{"formula": "GaAl₂P₂Sb", "sg": "I4̄m2, #119", "case": "+3% biaxial strain in the (001) plane", "xc": "r²SCAN", "lowest optical phonon frequency at Γ (imaginary shown as negative) [cm-1]": 80.04, "average κL at 300 K [W/(m·K)]": 28.44, "lattice contribution to the thermal conductivity normal to the c axis at 300 K [W/(m·K)]": 33.82, "average lattice thermal conductivity of the isotopically pure crystal at 300 K [W/(m·K)]": 29.30}
{"formula": "Ca₃W₂N₆ (calcium tungsten nitride)", "sg": "I4/mmm, #139", "xc": "HSE", "atomic volume [Å^3/atom]": 13}
{"formula": "ZrIn₃ intermetallic", "sg": "I4/mmm, #139", "case": "+2.4% biaxial strain in the (001) plane", "xc": "HSE", "remark": "without LO-TO splitting", "maximum zone-center phonon frequency (no LO-TO splitting) [cm-1]": 164}
{"formula": "RbCdInBr₆ (rubidium cadmium indium bromide)", "sg": "P312, #149", "xc": "GGA-PBEsol", "remark": "without LO-TO splitting", "maximum zone-center phonon frequency (no LO-TO splitting) [cm-1]": 185}
{"formula": "Cd₃ZnS₃Te", "sg": "P3m1, #156", "case": "+1.5% biaxial strain in the (0001) plane", "xc": "GGA-PBEsol", "strain-induced change in total energy [meV atom⁻¹]": 3.063, "average in-plane stress (tensile positive) [GPa]": 1.267}
{"formula": "MgLaAuGa intermetallic", "sg": "F4̄3m, #216", "xc": "LDA", "atomic volume [Å^3/atom]": 21}
{"formula": "Au₂InGaTe₄ (gold indium gallium telluride)", "sg": "I4̄2m, #121", "xc": "r²SCAN", "mass per unit volume [g/cm^3]": 7.125, "average nearest-neighbour interatomic distance [Å]": 2.707, "a-axis length [Å]": 6.325, "unit cell dimension c [Å]": 12.69, "average Au-site bond length (4 nearest neighbors) [Å]": 2.726}
{"formula": "HfTiAu₂ intermetallic", "sg": "P4mm, #99", "case": "-0.75% biaxial strain in the (001) plane", "xc": "r2SCAN+D3(BJ)-ATM", "atomic volume [Å^3/atom]": 18}
{"formula": "Mn₂Co₂HfZrSi₄", "sg": "C222, #21", "xc": "PBEsol+DMFT", "maximum dynamically screened moment of a d shell in the paramagnetic state [μ_B]": 0.514, "largest instantaneous d-shell moment m_inst [μ_B]": 1.900, "m*/m_band": 1.386}
{"formula": "Mo₂Co intermetallic", "sg": "I4/mcm, #140", "xc": "BEEF-vdW", "theoretical energy band gap [eV]": 0.0}
{"formula": "PbCdSn2Te4", "sg": "Pmmm", "xc": "r²SCAN", "atomic volume [Å^3/atom]": 32}
{"formula": "BaTa₂S₆ (barium tantalum sulfide)", "sg": "P3̄1m, #162", "xc": "LDA", "lowest optical phonon frequency at Γ (imaginary shown as negative) [cm-1]": -55.79}
{"formula": "Sn₂GeSiO₈", "sg": "Cmmm, #65", "xc": "r²SCAN", "remark": "without LO-TO splitting", "maximum zone-center phonon frequency (no LO-TO splitting) [cm-1]": 834}
{"formula": "HfVN2", "sg": "P-6", "case": "on the lattice of NbVN2", "xc": "rev-vdW-DF2", "density of states within about 0.4 eV of the Fermi energy [states/eV per atom]": 0.586}
{"formula": "Hg₂SeTe", "sg": "R3m, #160", "case": "+3% biaxial strain in the (11-20) plane", "xc": "PET-OMat-S (machine-learned potential)", "remark": "without LO-TO splitting", "maximum zone-center phonon frequency (no LO-TO splitting) [cm-1]": 145}
{"formula": "MgHg₂Zn₃Se₆ (magnesium mercury zinc selenide)", "sg": "P3m1, #156", "xc": "r²SCAN", "electron band mass [m0]": 0.08}